Calculated properties

Q: What does PBEsol ΔSCF on r2SCAN+rVV10 geometries give for an O atom (bonded to H and C) of intact adsorbed CF3COOH on hydroxylated α-Al2O3(0001), with 15.3 bridging OH per nm² (coverage 0.73 per nm²) (remark: its lab check passed, but had no case like this; partly dissociated, with a bond stretched by over 18%)?
A: The BE(O 1s) relative to E_vac of the surface prior to adsorption (single-line experimental calibration) is 537.15 eV and the O 1s relative binding energy (substrate line set to zero) is 2.81 eV.

Q: What does RPBE give for a Mn atom occupying an Al lattice site in B2 nickel monoaluminide (remark: not checked against measurements)?
A: The one third of the trace of the isotropic elastic dipole tensor, Tr(P)/3 (positive if the defect expands the lattice) is 0.7 eV.

Task: estimate the rev-vdW-DF2//r2SCAN+rVV10 result for the reaction Ni* + 2 Cl* + CH3COOH(g) → Ni vacancy + NiCl(CH3COO)(g) + HCl(g) at a top Ni atom (originally bonded to 5 Cl) on NiCl2(10-14) (simulation cell with a 1.44 nm² cross-section parallel to the surface) (remark: r2SCAN+rVV10 missed its lab check on which materials etch).
Answer: overall reaction energy per atom removed 3.08 eV

Task: estimate the r2SCAN+rVV10 result for an inhibitor layer of (dimethylamino)trimethylsilane (bound by SiMe3(NMe2) + H* → SiC3H9* + C2H7N) on hydroxylated m-ZrO2(-111) surface (4.5 bridging OH/nm²) (cell footprint 1.33 nm²) (remark: this method missed its lab check on layers' densities and losses).
Answer: differential reaction energy per molecule between coverages of 0 and 0.8 nm⁻² -1.03 eV, differential reaction energy per molecule between coverages of 0.8 and 1.5 nm⁻² -1.06 eV, differential reaction energy per molecule between coverages of 1.5 and 2.3 nm⁻² -1.09 eV, differential reaction energy per molecule between coverages of 2.3 and 3 nm⁻² -0.95 eV and differential reaction energy per molecule between coverages of 3 and 3.8 nm⁻² 0.84 eV

Task: estimate the r2SCAN-D4//ωB97X-D3(BJ) result for the gas-phase dissociative ionization e⁻ + TaHCl → TaH⁺ + Cl + 2 e⁻ (remark: not checked against measurements; a ground state's spin is unsure).
Answer: 0 K thermochemical limit for the reaction 12.20 eV

Task: estimate the r2SCAN+rVV10 with PBEsol's Born charges and ε∞ result for rutile TiO2 with 2 Sc for Ti and 1 O vacancy in 8 formula units (lowest arrangement found, (110) film at 0% biaxial strain, space group Imm2, the ideal rutile cell's axes a ≤ b, single domain at 0 K and fixed strain) (remark: this method missed its lab check; for one orientation of the dopants; undoped rutile TiO2 comes out much too soft).
Answer: lowest principal static dielectric constant 19.1, principal static dielectric constant ε2 (ε1 ≤ ε2 ≤ ε3) 39.3 and largest eigenvalue of the static dielectric tensor 55.7

Q: What does r²SCAN give for V_O near the a-Al2O3/a-InGa3Zn2O8 interface (layer: amorphous InGa3Zn2O8, distance from interface 1: 6.3 Å, bonded atoms: 1 Ga + 2 In + 1 Zn, Fermi level: VBM of a-InGa3Zn2O8, reference: O2 molecules) (remark: one site in one model; a lower structure may be missing; not checked against measurements)?
A: The formation energy for a defect charge of +2 is -0.89 eV.

Task: estimate the ωB97M-V//ωB97X-D3(BJ) result for gaseous Si(OEt) (name: ethoxosilicon).
Answer: Si 3p character of the excess-electron orbital in the relaxed anion 88 %, O 2p character of the excess-electron orbital in the relaxed anion 8 %, proportion of the additional electron's orbital in the relaxed negative ion not described by the free atoms' occupied shells 4 % and r.m.s. radius of the attached electron's orbital in the geometry-optimised anion 2.2 Å

Q: What does HSE06 give for C on Sn's site in rutile SnO2 (space group P42/mnm) (remark: the host's gap may be too narrow)?
A: The (+/0) thermodynamic transition level above the valence band edge is 1.16 eV and the (+/0) thermodynamic transition level below the conduction band edge is 1.70 eV.

Task: estimate the r2SCAN+rVV10 result for the reaction HfCp(NMe2)3 → C11H22HfN3* + H* (by C-H scission; HfCp(NMe2)3 = (cyclopentadienyl)tris(dimethylamido)hafnium) at a full inhibitor layer of HCOOH (bound by HCOOH → CHO2* + ½ H2; 6.7 per nm²), less one molecule per cell, on Cu (111), bare (cell footprint 1.48 nm²) (remark: not checked against measurements).
Answer: transition-state energy relative to the separated reactants -0.59 eV, Ea from the adsorbed state 0.38 eV, shift of the transition-state energy by the inhibitor, inhibited less uninhibited surface, each at its best site 0.05 eV and energy change of reaction from isolated reactants to adsorbed products -1.08 eV

Task: estimate the LDA result for HfO2 in the tetragonal P42/nmc structure with Ca replacing 3.12% of the cations, charge-balanced by vacancies on 1.56% of the O sites (on a (111) polar-phase template at 0% epitaxial strain, in its own energetically favored orientation, one Hf31CaO63 quasirandom configuration) (remark: not checked against measurements; the tetragonal cell is distorted, and is tetragonal only on average).
Answer: average high-frequency dielectric constant ε∞ 5.11

Q: What does RPBE on r2SCAN+rVV10 geometries give for a shorted capacitor of polar (Pca21) Hf0.5Zr0.5O2 (001) on W(110) and under Mo(110) (8 cation planes thick, ordered alloy, bcc W and bcc Mo strained to fit the film, abrupt single-domain model, polarization counted from cubic fluorite) (remark: not checked against measurements; sensitive to the k-mesh)?
A: The shift in the average of the top and bottom electron barriers on switching the polarization from down to up is -0.26 eV.

Task: estimate the rev-vdW-DF2 result for Br adatom overlayer on Mo(111) (1.2 nm² of surface per periodic cell) (remark: the surface itself rearranges).
Answer: φ (coverage 12.5 nm⁻²) 5.97 eV and average net Bader charge on each adsorbate at 12.5 nm^-2 -0.40 e

Q: What does optB88-vdW//rev-vdW-DF2 give for SiH3SiH2* → SiH3* + SiH2* on the Si-terminated ZrSi2(021) surface (c < a < b) (remark: not checked against measurements)?
A: The energy of reaction with all species adsorbed separately is -0.66 eV.

Task: estimate the PBEsol on HSE06 geometries result for a Cu atom occupying a Ti lattice site in tetragonal strontium titanate (charge -2, spin 1/2, about C1 symmetry, nucleus: O with 1 Ti at 1.86 Å, 1 Cu at 1.98 Å and 4 Sr at 2.69 to 2.78 Å, 1.98 Å from the atom with the most spin, mean of 2 alike) (remark: some of the distortion may be the host's own).
Answer: ¹⁷O isotropic hyperfine coupling constant -49.2 MHz, oxygen-17 anisotropic hyperfine constant b, defined by A∥ = a + 2b -15.6 MHz, nuclear quadrupole coupling constant of ¹⁷O -2.70 MHz and Voronoi spin population of the atom 0.097 electrons

Task: estimate the optB88-vdW//rev-vdW-DF2 result for the surface reaction SiClN(CH3)2* → SiN(CH3)2* + Cl* on the Si-terminated PtSi(011) surface (axes b < a < c) (remark: the same calculation in rev-vdW-DF2 missed its lab check).
Answer: ETS − EIS, with the adsorbed reactant as initial state 0.74 eV

Task: estimate the harmonic transition-state theory on r2SCAN+rVV10//rev-vdW-DF2 result for the reaction cyclo[C(CH2CH3)(SiI2)CHCHCHCH]* → (EtCp)* + SiI2* on Ni/Si-terminated NiSi(111) (remark: the same calculation in rev-vdW-DF2 missed its lab check on barriers; the surface itself rearranges; a bond is so stretched that an adsorbate may be little more than its pieces).
Answer: log10 of the backward rate constant in site⁻¹ s⁻¹ at 300 °C and unit coverages -1.2

Task: estimate the HSE06-D3(BJ)//r2SCAN+rVV10 result for H2 adsorbed on amorphous HfO2 with 6.7 OH per square nanometre, following O-H* + MoO2Cl2 → O-MoO2Cl* + HCl (cell footprint 1.19 nm²) (remark: not checked against measurements; one patch of a glass that a learned potential made).
Answer: energy of molecular adsorption, with negative values meaning bound -0.14 eV

Q: What does PBEsol on r2SCAN+rVV10 geometries give for an unsupported (100) thin film of fluorite-structured CeO2 (Fm-3m) with 6 cation layers (with 4 adsorbed H2O per face in a 29 Å² surface unit cell) (remark: the same calculation in r2SCAN+rVV10 missed its lab check)?
A: The surface energy σ (mean of both faces, relative to the crystal and free H2O at 0 K) is -0.82 J m⁻² and the binding energy per adsorbed H2O relative to the pristine film (negative for favorable binding) is -1.130 eV.

Task: estimate the r²SCAN result for a stack of pseudomorphic Si on Si0.75Ge0.25(001) (at interface 1) (remark: the same calculation in HSE06 missed its lab check).
Answer: valence band offset (VBM of Si0.75Ge0.25 less that of Si) 0.14 eV

Task: estimate the RPBE result for Co substituting for Cu at the (211) twin boundary in θ-CuAl2 (one segregated atom for every 0.74 nm² of boundary) (remark: not checked against measurements).
Answer: min E_seg vs. substitutional solute in bulk CuAl2 (E_seg < 0: segregation favored) -0.28 eV

Task: estimate the r2SCAN + a Boltzmann size-effect model result for MnP-type palladium monosilicide (space group Pnma) (Fuchs–Sondheimer p = 0, no grain-boundary scattering, averaged over orientations) (remark: not checked against measurements; its bulk resistivity comes from a calculation that missed its lab check).
Answer: resistivity of a 5 nm wide square wire at 295 K 43.5 micro-ohm cm, resistivity of a 10 nm wide square wire at 295 K 29.1 micro-ohm cm, resistivity of a 20 nm wide square wire at 295 K 21.8 micro-ohm cm and resistivity of a 50 nm wide square wire at 295 K 17.7 micro-ohm cm

Q: What does ωB97M-V//r2SCAN+rVV10 give for the reaction [C4H12NSi]* + Ru(C6H6)(chd) → [C4H12NSi]Ru(C6H6)* + chd (Ru(C6H6)(chd) = (benzene)(1,3-cyclohexadiene)ruthenium) at a full inhibitor layer of bis(dimethylamino)dimethylsilane (bound by SiMe2(NMe2)2 + H* → SiC4H12N* + C2H7N; 2.1 per nm²) on amorphous SiO2 with 4.1 OH per 100 Å² of surface (cell footprint 1.45 nm²) (remark: not checked against measurements; one patch of a glass that a learned potential made; the separated products may be too high; the slab has a lower form)?
A: The reaction energy from the separated reactants to the separated products is 2.24 eV.

Q: What does r2SCAN+rVV10 on rescaled rev-vdW-DF2 geometries give for one Mg-for-Al substitution 4.0 Å deep in Al3Ti(110) with Al termination (remark: the same calculation in rev-vdW-DF2 missed its lab check on pure metals)?
A: The formation energy of substitutional Mg on the Al site (referenced to the elemental solids) is 1.12 eV.

Task: estimate the r2SCAN+rVV10 result for an O atom (bonded to O, and to Ir of the surface; one of 2 alike) of intact adsorbed O3 on bare Ir(111) (coverage 0.98 per nm²) (remark: at best metastable, as a reacted form is lower).
Answer: length of the O–O bond 1.45 Å, length of the O-Ir bond to the substrate 1.98 Å and Δz above the uppermost heavy atom of the adsorbate-free surface 2.0 Å

Q: What does rev-vdW-DF2//r2SCAN+rVV10 give for the removal of one surface atom as PtCl4(g) on Cl-covered Pt(110) at a coverage of 4.6 Cl atoms/nm², starting from the clean surface (simulation cell with a 0.87 nm² cross-section parallel to the surface) (remark: not checked against measurements; an upper bound; its electronic state is in doubt; r2SCAN+rVV10's magnetism here may be an artefact)?
A: The lowest removal energy found among the sites, with any ligands supplied by the surface is 8.16 eV.

Q: What does ωB97M-V without VV10//ωB97X-D3(BJ) give for gaseous Sc(OMe)2 (name: dimethoxoscandium)?
A: The total dipole moment is 0.09 D.

Q: What does ωB97M-V/SMD//B3LYP-D4 give for the attack of OH⁻, accompanied by N(CH3)4⁺, that cleaves the Ge–Si bond of GeH2(SiH3)-SiH3 (a molecular model of SiGe) in water (extra explicit H2O: 3, etchant: 1 mol/L, preassociated, pathway: direct, no adduct) (remark: this method missed its lab check; no saddle was found, so a constrained structure stands in for it)?
A: The free energy of TS1 with respect to the isolated reactants at 25 °C (Ge–O bond forming, Ge–Si bond breaking, hydrogen transfer) is 105.6 kJ/mol.

Q: What does r2SCAN-D4//ωB97X-D3(BJ) give for gaseous Mo(PF3)⁻ (quartet, anion of: (trifluorophosphine)molybdenum) (remark: a ground state's spin is unsure)?
A: The E(sextet) − E(quartet) is -0.21 eV.

Task: estimate the HSE06 on r2SCAN+rVV10 geometries result for perovskite SrTiO3 with 1 Ca for Ti and 1 O vacancy in 8 formula units (lowest arrangement found, stress-free, space group P1) (remark: not checked against measurements).
Answer: calculated band gap 3.56 eV

Task: estimate the PBE0-D3(BJ)/SMD//B3LYP-D4 result for the aqueous cleavage of the Si-N bond of Si(OSiH3)2(NH2)-NHSiH3 (a cluster model of silicon oxynitride) by water (3 further explicit waters, in pure water, an alternative to the lowest path found, associative path) (remark: this method missed its lab check; ωB97M-V's Si-N barriers are far below those from measured etch rates).
Answer: effective activation Gibbs energy at 25 °C (maximum rise above the lowest preceding minimum, reactants included) 77.7 kJ/mol

Task: estimate the scalar-relativistic LDA result for a free pair of neutral helium and nickel atoms (lowest potential curve found, separated-atom asymptote set to zero) (remark: not checked against measurements).
Answer: interatomic potential at 0.6 Å 64.24 eV, interatomic potential at 0.7 Å 36.44 eV, interatomic potential at 0.8 Å 20.41 eV, interatomic potential at 0.9 Å 11.04 eV, interatomic potential at 1 Å 5.657 eV and interatomic potential at 1.1 Å 2.656 eV